{"compound": "Ga2Te5", "space_group": "I4/m", "method": "DFT-PBEsol", "E_f [eV per atom]": -0.21}
{"compound": "baddeleyite-type HfO2", "method": "DFT (r2SCAN)", "remark": "doubtful: it includes the strain energy of another functional's geometry", "E_f [eV per atom]": -3.92, "measured": "formation enthalpy -1140 kJ/mol (monoclinic, 298 K)"}
{"compound": "monoclinic Na5InS4", "space_group": "P21/m, #11", "method": "r2SCAN+D3(BJ)", "remark": "doubtful: it includes the strain energy of another functional's geometry", "E_f [eV per atom]": -1.30}
{"compound": "trigonal TaNbN2", "space_group": "P-3m1, #164", "method": "DFT-PBEsol", "E_f [eV per atom]": -1.20}
{"compound": "monoclinic HfSn2SSe5", "space_group": "Cm, #8", "system": "2D sheet, 1 monolayer", "method": "r2SCAN+D3(BJ)", "E_f [eV per atom]": -0.74}
{"compound": "SiO2", "space_group": "P6222", "method": "DFT-PBE", "E_f [eV per atom]": -2.80, "measured": "SiO2 (crII): formation enthalpy -910.7 kJ/mol (298.15 K, crystalline, low-temperature phase)"}
{"compound": "ilmenite-type CoTiO3", "method": "DFT (r2SCAN)", "remark": "doubtful: it includes the strain energy of another functional's geometry", "E_f [eV per atom]": -2.46, "measured": "formation enthalpy -1207.5 kJ/mol (trigonal, 298 K)"}
{"compound": "rhombohedral Sr6MgCdIr2O12", "space_group": "R32, #155", "method": "MACE-MPA-0 (machine-learned potential)", "E_f [eV per atom]": -2.26}
{"compound": "Al2PAs", "space_group": "Pmc21", "method": "DFT (r2SCAN)", "E_f [eV per atom]": -0.68}
{"compound": "tetragonal GaAlTeO6", "space_group": "P-421m, #113", "method": "DFT-PBE", "E_f [eV per atom]": -1.76}
{"compound": "AlB3N4", "system": "2D sheet", "method": "PBE+D3", "E_f [eV per atom]": -0.92}
{"compound": "beta-NbNO", "method": "vdW-DF-cx", "remark": "doubtful: it includes the strain energy of another functional's geometry", "E_f [eV per atom]": -2.08}
{"compound": "hexagonal GeO2", "method": "DFT (r2SCAN)", "remark": "doubtful: it includes the strain energy of another functional's geometry", "E_f [eV per atom]": -1.75, "measured": "formation enthalpy -131.7 kcal/mol (quartz type)"}
{"compound": "monoclinic BaLaBiCl8", "space_group": "C2, #5", "method": "AM05", "E_f [eV per atom]": -1.95}
{"compound": "MnRhP4", "space_group": "P2/m", "method": "DFT (r2SCAN)", "E_f [eV per atom]": -0.55}
{"compound": "HfZr2TiS8", "system": "2D sheet", "method": "SCAN", "remark": "doubtful: it includes the strain energy of another functional's geometry", "E_f [eV per atom]": -1.70}